First-principles data

## α-cristobalite SiO2(101) with 4.9 single silanols per nm², band of the bend of SiH bonded to two N and O (the lower in wavenumber of 2 such; one mode per cell) at the reacting site after the step O-SiMe3* + SiH(NMe2)3 → O-SiH(NMe2)2* + SiMe3(NMe2) (earlier: SiMe3(NMe2) binds at O-H and loses NMe2 as HNMe2), 1.6 nm² cell
r2SCAN+rVV10 results
remark: not checked against measurements; the product may have lower forms
absolute IR intensity A per cell (E-field perpendicular to the surface): 25 km/mol